{"formula": "CdI", "sg": "C2/m", "xc": "r2SCAN+D4", "computed band gap of the free-standing monolayer [eV]": 2.73}